| crystal | space group | system | functional | result |
|---|---|---|---|---|
| tetragonal Ag₂MgGeSe₄ | I4̄ | [100] axis strained uniaxially by +1.6% | LDA | energy relative to the unstrained cell 0.522 meV/atom; uniaxial stress, positive in tension 0.444 GPa |
| tetragonal GaAgGeSe₄ | I4̄ | - | LDA | volume 23.5 Å³ per atom |
| cubic Cu₅Nb | F4̄3m | under 6 GPa pressure | r2SCAN | volume 12.2 Å³ per atom |
| NaCaBi | F-43m | - | LDA | bulk modulus 29 GPa |